{"compound": "La2HfO5", "space_group": "C2/c", "system": "neutral Hf interstitial, 48-atom cell, from the pure elements", "method": "SevenNet-l3i5 (machine-learned potential)", "ΔEf [eV]": 3.97}
{"compound": "Y2AuCu4Ga3", "space_group": "P-4m2", "system": "neutral Cu vacancy (site 1 of 3), 30-atom cell, from the pure elements", "method": "PBEsol", "ΔEf [eV]": 0.78}
{"compound": "In3Ga3Al2As8", "space_group": "R3m, No. 160", "system": "neutral Al-on-In antisite defect (site 1 of 3), 64-atom cell, from the pure elements", "method": "r2SCAN+D3(BJ)-ATM", "ΔEf [eV]": -0.60}
{"compound": "CrGe2F6", "space_group": "P-1, No. 2", "system": "neutral F monovacancy (site 2 of 3), 36-atom cell, from the pure elements", "method": "r2SCAN+rVV10", "ΔEf [eV]": 4.87}
{"compound": "La2RuPd", "space_group": "Fm-3m, No. 225", "system": "neutral Ru-on-La antisite defect, 32-atom cell, from the pure elements", "method": "TM", "remark": "doubtful: it includes the strain energy of another functional's geometry", "ΔEf [eV]": 2.65}
{"compound": "ordered Sn0.4Ge0.6", "space_group": "I41, No. 80", "system": "neutral Sn-on-Ge antisite defect (next to 3 Ge and 1 Sn), 30-atom cell, Sn-rich", "method": "PBEsol", "ΔEf [eV]": 0.11}
{"compound": "BaSrGa4O8", "space_group": "P-31m, No. 162", "system": "neutral Li interstitial, 42-atom cell, from the pure elements", "method": "HSE06", "remark": "doubtful: it includes the strain energy of another functional's geometry", "ΔEf [eV]": 1.21}
{"compound": "Y2SbTe", "space_group": "R-3m, No. 166", "system": "neutral Te-on-Sb antisite defect, 28-atom cell, from the pure elements", "method": "r2SCAN", "ΔEf [eV]": -0.19}
{"compound": "Zr3FeAl3Si2", "space_group": "P31m, No. 157", "system": "neutral Fe-on-Zr antisite defect, 27-atom cell, from the pure elements", "method": "LDA", "remark": "doubtful: it includes the strain energy of another functional's geometry", "ΔEf [eV]": 2.93}
{"compound": "ZrTa2AlC2", "space_group": "P63/mmc, No. 194", "system": "neutral C monovacancy, 48-atom cell, from the pure elements", "method": "HSE06", "remark": "doubtful: it includes the strain energy of another functional's geometry", "ΔEf [eV]": 2.35}
{"compound": "PdCd", "space_group": "P4/mmm", "system": "neutral Cd vacancy, 32-atom cell, Pd-rich", "method": "HSE06", "remark": "doubtful: it includes the strain energy of another functional's geometry", "ΔEf [eV]": 0.71}
{"compound": "La3TiAl2O9", "space_group": "Cmmm", "system": "neutral Al vacancy, 30-atom cell, from the pure elements", "method": "MACE-MPA-0 (machine-learned potential)", "ΔEf [eV]": 5.51}